Computed values

At the DFT (LDA) level, monoclinic Ni3Ag2In [C2] (at 10 GPa) shows a DOS within ~0.2 eV of EF of 0.723 states/eV per atom.
At the TM level, rhombohedral NiGaGe2O6 [R3] shows a DOS within ~0.2 eV of EF of 0.252 states/eV per atom, a spin polarization near the Fermi level of -24.09 % and a maximum atom-resolved spin moment of 1.567 μB.
At the DFT-r2SCAN level, hexagonal ScRhGe [P-62m] (+1.6% [11-20] uniaxial strain) shows a DOS within ~0.2 eV of EF of 0.383 states/eV per atom, an E(ε) − E(0) of 2.532 meV/atom and a σ (uniaxial, tension positive) of 2.976 GPa.
According to r2SCAN+SOC, orthorhombic La3CP [Cmcm] has a DOS within ~0.2 eV of EF of 0.859 states/eV per atom.
According to DFT-HSE06, Sn4HgSeTe4 [I4mm] (+3% shear strain between [110] and [001]) has a DOS within ~0.2 eV of EF of 0.221 states/eV per atom.
At the DFT-r2SCAN level, hexagonal Ti6MgS2 [P-62m] shows a DOS within ~0.2 eV of EF of 0.456 states/eV per atom.
At the LAK level, tetragonal La2Ir3GaSi4 [P-4m2] (at 1.5 GPa) shows a DOS within ~0.2 eV of EF of 0.571 states/eV per atom.
At the AM05 level, Co3Ni [R-3m] (+1.5% biaxial strain in the (0001) plane) shows a DOS within ~0.2 eV of EF of 1.145 states/eV per atom, an average band velocity magnitude at EF of 2.912 10⁵ m/s, a spin polarization near the Fermi level of -72.12 %, a maximum atom-resolved spin moment of 1.626 μB, an E(ε) − E(0) of 7.354 meV/atom and a mean in-plane stress (negative in compression) of 8.049 GPa.